Simulation summary

We ran GFN1-xTB (tight binding) on GeSn₉ [No. 160] and found that its atomic volume is 33.1 Å³/atom.

We ran r²SCAN+rVV10 on MgCr₂Se₄ [No. 227] (external pressure of 5 GPa) and found that its atomic volume is 20.5 Å³/atom.

We ran PBEsol on Cd₃HgSe₄ [No. 156] and found that its atomic volume is 28.5 Å³/atom.

We ran PBE+U on Mn₃AgO₄ [No. 167] and found that its atomic volume is 11.9 Å³/atom.